First-principles data

Calculations on gaseous MoO2(NEt2) (name: (diethylamido)dioxomolybdenum) with binary-encounter-Bethe (BEB) theory on G0W0 levels//ωB97X-D3(BJ) (remark: not checked against measurements) yield a 70 eV total electron ionisation (EI) cross-section of 21.5 Å², a 100 eV total electron ionisation (EI) cross-section of 21.3 Å², a 200 eV total electron ionisation (EI) cross-section of 17.4 Å², a 500 eV total electron ionisation (EI) cross-section of 10.4 Å² and a 1000 eV total electron ionisation (EI) cross-section of 6.37 Å².
Calculations on gaseous MoBr (name: molybdenum monobromide) with binary-encounter-Bethe (BEB) theory on G0W0 levels//ωB97X-D3(BJ) (remark: not checked against measurements) yield a 70 eV total electron ionisation (EI) cross-section of 11.6 Å², a 100 eV total electron ionisation (EI) cross-section of 10.8 Å², a 200 eV total electron ionisation (EI) cross-section of 8.14 Å², a 500 eV total electron ionisation (EI) cross-section of 4.62 Å² and a 1000 eV total electron ionisation (EI) cross-section of 2.76 Å².
Calculations on gaseous MgCp(CF3) (name: (cyclopentadienyl)(trifluoromethyl)magnesium) with binary-encounter-Bethe (BEB) theory on G0W0 levels//ωB97X-D3(BJ) (remark: not checked against measurements) yield a 70 eV total electron ionisation (EI) cross-section of 18.6 Å², a 100 eV total electron ionisation (EI) cross-section of 18.5 Å², a 200 eV total electron ionisation (EI) cross-section of 15.3 Å², a 500 eV total electron ionisation (EI) cross-section of 9.34 Å² and a 1000 eV total electron ionisation (EI) cross-section of 5.76 Å².
With binary-encounter-Bethe (BEB) theory on G0W0 levels//ωB97X-D3(BJ), we obtain for gaseous Hf(SiH3)Cl3 (name: trichloro(silyl)hafnium) (remark: not checked against measurements) a 70 eV total electron ionisation (EI) cross-section of 18.8 Å², a 100 eV total electron ionisation (EI) cross-section of 17.8 Å², a 200 eV total electron ionisation (EI) cross-section of 13.6 Å², a 500 eV total electron ionisation (EI) cross-section of 7.70 Å² and a 1000 eV total electron ionisation (EI) cross-section of 4.60 Å².
Calculations on gaseous LaHCl2 (name: dichlorohydridolanthanum) with binary-encounter-Bethe (BEB) theory on G0W0 levels//ωB97X-D3(BJ) (remark: not checked against measurements) yield a 70 eV total electron ionisation (EI) cross-section of 13.5 Å², a 100 eV total electron ionisation (EI) cross-section of 12.7 Å², a 200 eV total electron ionisation (EI) cross-section of 9.59 Å², a 500 eV total electron ionisation (EI) cross-section of 5.40 Å² and a 1000 eV total electron ionisation (EI) cross-section of 3.22 Å².
Calculations on gaseous SiMe(SH) (name: methyl(sulfanyl)silicon) with binary-encounter-Bethe (BEB) theory on G0W0 levels//ωB97X-D3(BJ) (remark: not checked against measurements) yield a 70 eV total electron ionisation (EI) cross-section of 11.4 Å², a 100 eV total electron ionisation (EI) cross-section of 10.5 Å², a 200 eV total electron ionisation (EI) cross-section of 7.82 Å², a 500 eV total electron ionisation (EI) cross-section of 4.35 Å² and a 1000 eV total electron ionisation (EI) cross-section of 2.58 Å².
With binary-encounter-Bethe (BEB) theory on G0W0 levels//ωB97X-D3(BJ), we obtain for gaseous GaCp (name: (cyclopentadienyl)gallium) (remark: not checked against measurements) a 70 eV total electron ionisation (EI) cross-section of 15.5 Å², a 100 eV total electron ionisation (EI) cross-section of 15.0 Å², a 200 eV total electron ionisation (EI) cross-section of 11.9 Å², a 500 eV total electron ionisation (EI) cross-section of 7.14 Å² and a 1000 eV total electron ionisation (EI) cross-section of 4.42 Å².
Calculations on gaseous Ge(OH)(acac) (name: (acetylacetonato)(hydroxo)germanium) with binary-encounter-Bethe (BEB) theory on G0W0 levels//ωB97X-D3(BJ) (remark: not checked against measurements) yield a 70 eV total electron ionisation (EI) cross-section of 21.0 Å², a 100 eV total electron ionisation (EI) cross-section of 20.7 Å², a 200 eV total electron ionisation (EI) cross-section of 16.8 Å², a 500 eV total electron ionisation (EI) cross-section of 10.0 Å² and a 1000 eV total electron ionisation (EI) cross-section of 6.10 Å².
Calculations on gaseous V(O)Me2 (name: dimethyloxovanadium) with binary-encounter-Bethe (BEB) theory on G0W0 levels//ωB97X-D3(BJ) (remark: not checked against measurements) yield a 70 eV total electron ionisation (EI) cross-section of 12.2 Å², a 100 eV total electron ionisation (EI) cross-section of 12.0 Å², a 200 eV total electron ionisation (EI) cross-section of 9.83 Å², a 500 eV total electron ionisation (EI) cross-section of 5.93 Å² and a 1000 eV total electron ionisation (EI) cross-section of 3.64 Å².
Calculations on gaseous SeH (name: selenium monohydride) with binary-encounter-Bethe (BEB) theory on G0W0 levels//ωB97X-D3(BJ) (remark: not checked against measurements) yield a 70 eV total electron ionisation (EI) cross-section of 4.85 Å², a 100 eV total electron ionisation (EI) cross-section of 4.44 Å², a 200 eV total electron ionisation (EI) cross-section of 3.23 Å², a 500 eV total electron ionisation (EI) cross-section of 1.77 Å² and a 1000 eV total electron ionisation (EI) cross-section of 1.04 Å².
With binary-encounter-Bethe (BEB) theory on G0W0 levels//ωB97X-D3(BJ), we obtain for gaseous RhI2 (name: rhodium diiodide) (remark: not checked against measurements; a ground state's spin is unsure) a 70 eV total electron ionisation (EI) cross-section of 16.7 Å², a 100 eV total electron ionisation (EI) cross-section of 15.6 Å², a 200 eV total electron ionisation (EI) cross-section of 11.8 Å², a 500 eV total electron ionisation (EI) cross-section of 6.74 Å² and a 1000 eV total electron ionisation (EI) cross-section of 4.04 Å².
Calculations on gaseous CF2I2 (name: difluorodiiodomethane) with binary-encounter-Bethe (BEB) theory on G0W0 levels//ωB97X-D3(BJ) (remark: not checked against measurements) yield a 70 eV total electron ionisation (EI) cross-section of 13.8 Å², a 100 eV total electron ionisation (EI) cross-section of 13.3 Å², a 200 eV total electron ionisation (EI) cross-section of 10.4 Å², a 500 eV total electron ionisation (EI) cross-section of 6.14 Å² and a 1000 eV total electron ionisation (EI) cross-section of 3.73 Å².
With binary-encounter-Bethe (BEB) theory on G0W0 levels//ωB97X-D3(BJ), we obtain for gaseous Ru(O)H2 (name: dihydridooxoruthenium) (remark: not checked against measurements) a 70 eV total electron ionisation (EI) cross-section of 8.35 Å², a 100 eV total electron ionisation (EI) cross-section of 8.26 Å², a 200 eV total electron ionisation (EI) cross-section of 6.82 Å², a 500 eV total electron ionisation (EI) cross-section of 4.15 Å² and a 1000 eV total electron ionisation (EI) cross-section of 2.56 Å².
Calculations on gaseous SbCl3(PH3) (name: trichloro(phosphine)antimony) with binary-encounter-Bethe (BEB) theory on G0W0 levels//ωB97X-D3(BJ) (remark: not checked against measurements) yield a 70 eV total electron ionisation (EI) cross-section of 20.1 Å², a 100 eV total electron ionisation (EI) cross-section of 18.8 Å², a 200 eV total electron ionisation (EI) cross-section of 14.0 Å², a 500 eV total electron ionisation (EI) cross-section of 7.84 Å² and a 1000 eV total electron ionisation (EI) cross-section of 4.65 Å².
Calculations on gaseous GaCl2(NEt2) (name: dichloro(diethylamido)gallium) with binary-encounter-Bethe (BEB) theory on G0W0 levels//ωB97X-D3(BJ) (remark: not checked against measurements) yield a 70 eV total electron ionisation (EI) cross-section of 23.1 Å², a 100 eV total electron ionisation (EI) cross-section of 22.4 Å², a 200 eV total electron ionisation (EI) cross-section of 17.9 Å², a 500 eV total electron ionisation (EI) cross-section of 10.7 Å² and a 1000 eV total electron ionisation (EI) cross-section of 6.60 Å².
Calculations on gaseous FeF2(CO) (name: carbonyldifluoroiron) with binary-encounter-Bethe (BEB) theory on G0W0 levels//ωB97X-D3(BJ) (remark: not checked against measurements) yield a 70 eV total electron ionisation (EI) cross-section of 8.26 Å², a 100 eV total electron ionisation (EI) cross-section of 8.80 Å², a 200 eV total electron ionisation (EI) cross-section of 8.13 Å², a 500 eV total electron ionisation (EI) cross-section of 5.48 Å² and a 1000 eV total electron ionisation (EI) cross-section of 3.53 Å².
Calculations on gaseous TeCl(OtBu) (name: (tert-butoxo)chlorotellurium) with binary-encounter-Bethe (BEB) theory on Hartree-Fock orbitals with an ωB97M-V threshold (remark: not checked against measurements) yield a 70 eV total electron ionisation (EI) cross-section of 19.3 Å², a 100 eV total electron ionisation (EI) cross-section of 18.7 Å², a 200 eV total electron ionisation (EI) cross-section of 14.7 Å², a 500 eV total electron ionisation (EI) cross-section of 8.54 Å² and a 1000 eV total electron ionisation (EI) cross-section of 5.16 Å².
With binary-encounter-Bethe (BEB) theory on G0W0 levels//ωB97X-D3(BJ), we obtain for gaseous H2CS (name: thioformaldehyde) (remark: not checked against measurements) a 70 eV total electron ionisation (EI) cross-section of 6.61 Å², a 100 eV total electron ionisation (EI) cross-section of 6.24 Å², a 200 eV total electron ionisation (EI) cross-section of 4.73 Å², a 500 eV total electron ionisation (EI) cross-section of 2.67 Å² and a 1000 eV total electron ionisation (EI) cross-section of 1.60 Å².
Calculations on gaseous BCl2(NEtMe) (name: dichloro(ethylmethylamino)borane) with binary-encounter-Bethe (BEB) theory on G0W0 levels//ωB97X-D3(BJ) (remark: not checked against measurements) yield a 70 eV total electron ionisation (EI) cross-section of 19.4 Å², a 100 eV total electron ionisation (EI) cross-section of 18.8 Å², a 200 eV total electron ionisation (EI) cross-section of 14.7 Å², a 500 eV total electron ionisation (EI) cross-section of 8.53 Å² and a 1000 eV total electron ionisation (EI) cross-section of 5.14 Å².
With binary-encounter-Bethe (BEB) theory on Hartree-Fock orbitals with an ωB97M-V threshold, we obtain for gaseous TeH(NiPr2) (name: (diisopropylamido)hydridotellurium) (remark: not checked against measurements) a 70 eV total electron ionisation (EI) cross-section of 23.7 Å², a 100 eV total electron ionisation (EI) cross-section of 22.8 Å², a 200 eV total electron ionisation (EI) cross-section of 17.7 Å², a 500 eV total electron ionisation (EI) cross-section of 10.2 Å² and a 1000 eV total electron ionisation (EI) cross-section of 6.15 Å².
With binary-encounter-Bethe (BEB) theory on G0W0 levels//ωB97X-D3(BJ), we obtain for gaseous GeMe2Br (name: bromodimethylgermanium) (remark: not checked against measurements) a 70 eV total electron ionisation (EI) cross-section of 14.7 Å², a 100 eV total electron ionisation (EI) cross-section of 13.8 Å², a 200 eV total electron ionisation (EI) cross-section of 10.3 Å², a 500 eV total electron ionisation (EI) cross-section of 5.81 Å² and a 1000 eV total electron ionisation (EI) cross-section of 3.46 Å².
With binary-encounter-Bethe (BEB) theory on G0W0 levels//ωB97X-D3(BJ), we obtain for gaseous AlCl(NHMe) (name: chloro(methylamido)aluminium) (remark: not checked against measurements) a 70 eV total electron ionisation (EI) cross-section of 12.4 Å², a 100 eV total electron ionisation (EI) cross-section of 11.7 Å², a 200 eV total electron ionisation (EI) cross-section of 9.00 Å², a 500 eV total electron ionisation (EI) cross-section of 5.14 Å² and a 1000 eV total electron ionisation (EI) cross-section of 3.08 Å².
With binary-encounter-Bethe (BEB) theory on G0W0 levels//ωB97X-D3(BJ), we obtain for gaseous BBr3(py) (name: tribromo(pyridine)boron) (remark: not checked against measurements) a 70 eV total electron ionisation (EI) cross-section of 28.3 Å², a 100 eV total electron ionisation (EI) cross-section of 26.8 Å², a 200 eV total electron ionisation (EI) cross-section of 20.5 Å², a 500 eV total electron ionisation (EI) cross-section of 11.7 Å² and a 1000 eV total electron ionisation (EI) cross-section of 7.00 Å².
Calculations on gaseous WCl5(PMe3) (name: pentachloro(trimethylphosphine)tungsten) with binary-encounter-Bethe (BEB) theory on G0W0 levels//ωB97X-D3(BJ) (remark: not checked against measurements) yield a 70 eV total electron ionisation (EI) cross-section of 36.4 Å², a 100 eV total electron ionisation (EI) cross-section of 34.6 Å², a 200 eV total electron ionisation (EI) cross-section of 26.6 Å², a 500 eV total electron ionisation (EI) cross-section of 15.2 Å² and a 1000 eV total electron ionisation (EI) cross-section of 9.12 Å².
With binary-encounter-Bethe (BEB) theory on G0W0 levels//ωB97X-D3(BJ), we obtain for gaseous Te(NH2) (name: amidotellurium) (remark: not checked against measurements) a 70 eV total electron ionisation (EI) cross-section of 8.57 Å², a 100 eV total electron ionisation (EI) cross-section of 7.91 Å², a 200 eV total electron ionisation (EI) cross-section of 5.85 Å², a 500 eV total electron ionisation (EI) cross-section of 3.26 Å² and a 1000 eV total electron ionisation (EI) cross-section of 1.94 Å².
Calculations on gaseous In(acac)3 (name: tris(acetylacetonato)indium) with binary-encounter-Bethe (BEB) theory on G0W0 levels//ωB97X-D3(BJ) (remark: not checked against measurements) yield a 70 eV total electron ionisation (EI) cross-section of 52.5 Å², a 100 eV total electron ionisation (EI) cross-section of 52.0 Å², a 200 eV total electron ionisation (EI) cross-section of 42.5 Å², a 500 eV total electron ionisation (EI) cross-section of 25.6 Å² and a 1000 eV total electron ionisation (EI) cross-section of 15.7 Å².
Calculations on gaseous SiCpMe (name: (cyclopentadienyl)(methyl)silicon) with binary-encounter-Bethe (BEB) theory on G0W0 levels//ωB97X-D3(BJ) (remark: not checked against measurements) yield a 70 eV total electron ionisation (EI) cross-section of 19.5 Å², a 100 eV total electron ionisation (EI) cross-section of 18.6 Å², a 200 eV total electron ionisation (EI) cross-section of 14.2 Å², a 500 eV total electron ionisation (EI) cross-section of 8.14 Å² and a 1000 eV total electron ionisation (EI) cross-section of 4.88 Å².
Calculations on gaseous RhCl(PF3) (name: chloro(trifluorophosphine)rhodium) with binary-encounter-Bethe (BEB) theory on G0W0 levels//ωB97X-D3(BJ) (remark: not checked against measurements; a ground state's spin is unsure) yield a 70 eV total electron ionisation (EI) cross-section of 14.9 Å², a 100 eV total electron ionisation (EI) cross-section of 15.0 Å², a 200 eV total electron ionisation (EI) cross-section of 12.7 Å², a 500 eV total electron ionisation (EI) cross-section of 7.87 Å² and a 1000 eV total electron ionisation (EI) cross-section of 4.89 Å².
Calculations on gaseous PH(SiH3) (name: hydrido(silyl)phosphorus) with binary-encounter-Bethe (BEB) theory on G0W0 levels//ωB97X-D3(BJ) (remark: not checked against measurements) yield a 70 eV total electron ionisation (EI) cross-section of 8.99 Å², a 100 eV total electron ionisation (EI) cross-section of 8.24 Å², a 200 eV total electron ionisation (EI) cross-section of 5.99 Å², a 500 eV total electron ionisation (EI) cross-section of 3.28 Å² and a 1000 eV total electron ionisation (EI) cross-section of 1.93 Å².